DFT results

HSE06 gives Mn2 P1 S6 (space group P-31m, No. 162) a calculated 1L band gap of 0.17 eV. r2SCAN+rVV10 gives Br2 Se1 Sr2 (space group R-3m, No. 166) a calculated 1L band gap of 3.92 eV and a calculated lowest single-layer direct bandgap of 4.30 eV. r2SCAN+rVV10 gives Ni2 Sn1 Te2 (space group P63/mmc, No. 194) a calculated 1L band gap of 0.00 eV. HSE06 predicts that C13H10Ag3As2NO5 (space group P-1, No. 2) has a calculated 1L band gap of 3.53 eV. HSE06 gives Br2 Cu3 O6 Te2 (space group C2/m, No. 12) a calculated 1L band gap of 3.09 eV. HSE06 predicts that ScIBr (space group P21/m) has a calculated 1L band gap of 0.65 eV. HSE06 gives Br2 O1 Os1 (space group Immm, No. 71) a calculated 1L band gap of 1.77 eV. r2SCAN+rVV10 predicts that KB5O6(OH)4·2H2O (space group Aea2, No. 41) has a calculated 1L band gap of 5.94 eV. HSE06 gives Br8 Hg1 Sr3 (space group R-3m, No. 166) a calculated 1L band gap of 3.35 eV. HSE06 predicts that I1 Te1 Y1 (space group Pmmn, No. 59) has a calculated 1L band gap of 2.21 eV. r2SCAN+rVV10 predicts that Nb1 S4 Se2 Ta2 (space group Cm, No. 8) has a calculated 1L band gap of 0.11 eV, a calculated lowest single-layer direct bandgap of 0.44 eV and a calculated single-layer band gap including spin-orbit interaction of 0.06 eV. HSE06 gives lithium ditellurite (space group P21/c, No. 14) a calculated 1L band gap of 5.02 eV.